Cs₂PdSe₈ [I4₁/acd] was studied in r2SCAN+rVV10, where its formation energy relative to the convex hull equals 0.0 meV/atom, its cohesive energy (E_coh) equals 3.09 eV/atom and its mass density equals 4.62 g/cm³.

Sr₂ScTaS₆ [P2₁/c] was studied in r2SCAN, where its formation energy relative to the convex hull equals 33 meV/atom, its cohesive energy (E_coh) equals 5.25 eV/atom, its mass density equals 4.35 g/cm³ and its ΔE_f with SOC equals -1.920 eV/atom.

Within r2SCAN, BaSn₂O₃ [Pnn2] is found to have a formation energy relative to the convex hull of 98 meV/atom, a cohesive energy (E_coh) of 4.80 eV/atom, a mass density of 5.47 g/cm³ and a ΔE_f with SOC of -1.948 eV/atom.

CaCuPu₂O₈ [Cmmm] was studied in r2SCAN+U, where its formation energy relative to the convex hull equals 176 meV/atom and its mass density equals 7.57 g/cm³.